Computed values

Compound	Case	Method	Remark	Result
single Ag_Rh defect on a site 0.7 Å under the stepped (211) surface of Rh	-	BEEF-vdW on rescaled rev-vdW-DF2 geometries	the same calculation in rev-vdW-DF2 missed its lab check on pure metals	ΔE_sub (Ag from Ag(s), Rh to Rh(s)) 0.09 eV; E_seg (vs. equivalent site 4.5 Å deep, negative when this site is preferred) -1.06 eV
C in place of one Si atom 2.7 Å below the Si-terminated IrSi(011) surface	axes b < a < c, C relaxes off the site	r2SCAN+rVV10 on rescaled rev-vdW-DF2 geometries	the same calculation in rev-vdW-DF2 missed its lab check on pure metals	ΔE_sub for C replacing Si, with μ(C) = E(CH4, gas) − 2 E(H2, gas) and μ(Si) = E(solid Si) per atom 4.71 eV; E_seg (vs. equivalent site 4.5 Å deep, negative when this site is preferred) -0.72 eV
one Si atom filling a single Ru vacancy 4.2 Å beneath the Al/Ru-terminated (110) facet of RuAl	-	rev-vdW-DF2	this method missed its lab check on pure metals	ΔE_sub (Si from Si(s), Ru to Ru(s)) 0.76 eV
one boron atom substituting for silicon in the uppermost plane of the silicon-terminated (112) face of tetragonal MoSi2	optimized geometry has B off its nominal site	BEEF-vdW on rescaled rev-vdW-DF2 geometries	the same calculation in rev-vdW-DF2 missed its lab check on pure metals	E_subst for B replacing Si, with μ(B) = E(BH3, gas) − (3/2)E(H2, gas) and μ(Si) = E(solid Si) per atom -0.37 eV; E_seg (vs. equivalent site 4.4 Å deep, negative when this site is preferred) -1.30 eV
Al in place of one Ni atom 4.2 Å below the Al/Ni-terminated NiAl(110) surface	-	rev-vdW-DF2	this method missed its lab check on pure metals	substitution energy of Al for Ni relative to solid Al and ferromagnetic bulk Ni 1.73 eV
Ti in place of one Ni atom in the top plane of the ferromagnetic Ni(111) surface	-	r2SCAN+rVV10 on rescaled rev-vdW-DF2 geometries	the same calculation in rev-vdW-DF2 missed its lab check on pure metals	substitution energy of Ti for Ni relative to solid Ti and ferromagnetic bulk Ni -1.10 eV; E_seg (vs. equivalent site 4.0 Å deep, negative when this site is preferred) 0.11 eV
W_Sc in ScSi(010) (Sc-terminated, top-plane site)	axes c < a < b	RPBE on rescaled rev-vdW-DF2 geometries	the same calculation in rev-vdW-DF2 missed its lab check on pure metals	ΔE_sub (W from W(s), Sc to Sc(s)) 2.40 eV
Ni substituting for one Al atom at a depth of 1.1 Å in Al-terminated Al3Ta(110)	-	rev-vdW-DF2	this method missed its lab check on pure metals	substitutional incorporation energy of Ni from its ferromagnetic elemental solid, with the displaced Al placed in solid Al 0.47 eV; E_seg (vs. equivalent site 4.0 Å deep, negative when this site is preferred) -0.15 eV